DFT results

Formula & Symmetry & Case & Functional & Result & lab value \\
\hline
DyPt2In & P63/mmc & - & r2SCAN+rVV10 & bulk modulus 144 GPa & - \\
Ba₄Pt₃O₉ & P1 & - & HSE06 hybrid DFT & magnetic moment 0.0 μB per atom & - \\
SiO₂ & I4̄2d & - & r2SCAN meta-GGA & formation energy -3.0 eV per atom & SiO2 (α quartz, P3121): formation enthalpy = -911 kJ/mol (298.15 K) \\
ZnTiNb₂O₈ & C2/c & - & HSE06 hybrid DFT & computed least direct gap 4.64 eV; computed band gap with spin-orbit coupling 4.58 eV; density 5.37 g/cm³; energy above competing phases 11 meV/atom & - \\
CaTcO3 & Pnma & - & r2SCAN meta-GGA & formation energy -2.4 eV per atom & - \\
Ti₂SiN (101̄2) surface & P6₃/mmc & - & r2SCAN meta-GGA & work function 3.6 eV & - \\
Ca₈Mn₈TiSi₇O₃₂ & Cm & - & HSE06 hybrid DFT & computed band gap 4.2 eV & - \\
double perovskite Ba2MgWO6 & Fm-3m & - & r2SCAN meta-GGA & formation energy -3.0 eV per atom & - \\
TaHSe & P-3m1 & (0001) surface & r2SCAN+rVV10 & work function 5.0 eV & - \\
Ag₂TeBr₆ & R3̄ & - & r2SCAN+rVV10 & magnetic moment 0.0 μB per atom & - \\
FeSi-type MnSi & - & - & r2SCAN meta-GGA & shear modulus 107 GPa; Young's modulus 269 GPa & - \\
LaAsSe & Pnma & - & r2SCAN meta-GGA & formation energy -1.8 eV per atom & - \\